First-principles data

Calculations on a surface N atom (bonded to 2 H and Hf, and to Sn of the adsorbate; 0.5 Å above the adsorbate-free surface's top heavy atom) beside reacted Sn(NMe2)4 (turned into C8H25N4Sn (with H from the slab, on Hf and N)) on aminated monoclinic HfO2(001), with 3.8 bridging NH2 and 3.8 bridging OH per nm² (coverage 0.95 per nm²) with r2SCAN+rVV10 (remark: the surface is metastable, as it has a lower form; other products may be lower) yield a shortest bond length N-H of 1.01 Å, a longest bond length N-H of 1.02 Å, a bond length N-Hf of 2.27 Å and a bond length N-Sn (to the adsorbate) of 2.22 Å.
Calculations on a neutral Sn atom on Ga's site in H-covered GaN(0001) (H on three top atoms in four, 1.05 nm² cell) with RPBE//r2SCAN+rVV10 (remark: r2SCAN+rVV10 missed its lab check; the polar slab has an unscreened field; the reference has a trapped carrier, so it depends on that one's depth) yield a segregation energy from the fifth atomic layer to the top atomic layer (a covered site) (negative if favourable) of -0.93 eV, a segregation energy from the fifth atomic layer to the top atomic layer (a threefold site) (negative if favourable) of -1.48 eV and a segregation energy from the fifth atomic layer to the third atomic layer (negative if favourable) of -0.34 eV.
Calculations on an O atom (bonded to 1 Ga and 2 Zn; 3.19 Å from the defect) at an O vacancy holding one H (charge -1; as H on metal; the missing O was bonded to 2 Ga and 1 Zn; nearest metals Ga at 1.8 Å, Ga at 1.9 Å, Ga at 3.1 Å, Ga at 3.1 Å and Zn at 3.3 Å) in gallium zinc oxide (amorphous, 2 Ga per 1 Zn) with HSE06 on r2SCAN geometries (remark: such values missed their lab check; a learned potential made the glass; metals trap two of the electrons; the sign means little, as η is near 1) yield a quadrupole coupling C_Q of ¹⁷O of 4.08 MHz.
Calculations on an adlayer of atomic B on Rh(100) (1.16 nm² cell) with r2SCAN+rVV10//rev-vdW-DF2 yield a mean formation energy per adsorbate (0.9 per nm², against BH3(g) and H2(g)) of -2.52 eV, a mean formation energy per adsorbate (2.6 per nm², against BH3(g) and H2(g)) of -2.51 eV, a mean formation energy per adsorbate (5.2 per nm², against BH3(g) and H2(g)) of -2.39 eV and a mean formation energy per adsorbate (7.7 per nm², against BH3(g) and H2(g)) of -2.25 eV.
With ωB97M-V/SMD//B3LYP-D4 with no outer waters, we obtain for [TaO(C2H3O2)(OH)4]²⁻(aq) (distorted octahedral, singlet, ligand bound by 1 carboxyl O; ligand, in any protonation state: acetate) an intrinsic atomic orbital charge on Ta of 1.86 e, an intrinsic atomic orbital charge on the acetate ligand of -0.74 e, a mean intrinsic atomic orbital charge per hydroxide ligand of -0.56 e, an intrinsic atomic orbital charge on the oxo ligand of -0.89 e and an intrinsic atomic orbital charge on the most positive H of 0.382 e.
Calculations on an O atom (bonded to 2 In and 1 Ga; 3.48 Å from the defect) at an O vacancy with one H 3.4 Å away (charge -1; as H on metal; the missing O was bonded to 3 In and 1 Ga; the metals nearest to the vacant site are Ga at 1.5 Å, Zn at 1.9 Å, Ga at 2.2 Å, Zn at 3.2 Å and Ga at 3.3 Å) in amorphous InGaZnO4 with LAK on r2SCAN geometries (remark: such values missed their lab check; a learned potential made the glass; metals trap two of the electrons, and in HSE06 such forms are almost never as stable as charge +1) yield a quadrupole coupling C_Q of ¹⁷O of 5.08 MHz.
Calculations on the reaction Si3H8* → SiH3SiH2SiH2* + H* on Si-terminated TaSi2(10-12) precovered with 9.2 Cl per nm² (1.53 nm² cell) with r2SCAN+rVV10//rev-vdW-DF2 (remark: the same calculation in rev-vdW-DF2 missed its lab check on clean surfaces' barriers; the surface itself rearranges; an adsorbed state may be short-lived; it may split as it lands; the layer has a lower arrangement that the search missed; the layer rearranges into a higher form than its reference, and a lower one may exist; may include a further rebuilding of the surface; the layer is metastable; getting through the layer probably has a higher barrier) yield an activation barrier from the adsorbed reactant of 1.08 eV.
With CCSD(T)//ωB97X-D3(BJ), we obtain for the gas-phase ion-pair formation e⁻ + Mg(NH2)(OtBu) → Mg(OtBu)⁺ (rearranged) + NH2⁻ + e⁻ (remark: not checked against measurements) a thermochemical threshold energy at 0 K of 9.94 eV.
Calculations on the ligand transfer F* + Ga(NMe2)3 → NMe2* + GaF(NMe2)2, which hands NMe2 to a top Si atom (originally bonded to 3 O and 1 F) on alpha-cristobalite SiO2 (101) surface bearing 4.9 F per square nanometre (simulation cell with a 1.63 nm² cross-section parallel to the surface) with r2SCAN+rVV10 (remark: this method missed its lab check on barriers; a lower path may exist) yield an activation barrier (from the adsorbed state) of 0.39 eV, a transition-state energy (relative to the separated reactants) of -0.30 eV, a reverse barrier (from the adsorbed products) of 0.43 eV and an overall barrier (largest rise from any state to a later one, desorption included) of 0.69 eV.
Calculations on an O atom (bonded to 3 Zn at 1.82 to 1.91 Å) in gallium zinc oxide (amorphous, 1 Ga per 5 Zn) (melt-quench model no. 7, without defects) with HSE06 on r2SCAN geometries (remark: such values missed their lab check; a learned potential made the glass) yield a quadrupole coupling C_Q of ¹⁷O of 4.62 MHz.
Calculations on polar orthorhombic (Pca21) ZrO2 with uncompensated vacancies on 3.12% of the O sites ((111) film at -2% biaxial strain, Zr32O62 cell, uniform polarization reversal with oxygen crossing the cation planes, through Pbcm) with HSE06 on r2SCAN+rVV10 geometries (remark: not checked against measurements) yield a switching barrier of 127.3 meV per formula unit.
Calculations on the bimolecular gas-phase exchange NbCl5 + Ga(CH3)3 → Nb(CH3)Cl4 + Ga(CH3)2Cl with PBE0-D3(BJ)//ωB97X-D3(BJ) (remark: not checked against measurements) yield a reaction enthalpy at 298 K of -30.6 kJ/mol.